DFT results

A Mn substitutional on Hf (MnHf) in Hf3 O8 Si1 [#121] (4d position, fractional coordinates 0, 0.5, 0.25, optimal growth conditions for forming this defect) was studied in r2SCAN with HSE06 band edges, where its E_f(q = -3, EF = E_VBM) equals 13.39 eV.

Al on Ti's site in BaTiF6 [R-3m] (in the growth that favours it most) was studied in r2SCAN with HSE06 band edges (remark: further charges may be stable), where its E_f(q = 0, EF = E_VBM) equals 0.66 eV and its E_f(q = -1, EF = E_VBM) equals 3.45 eV.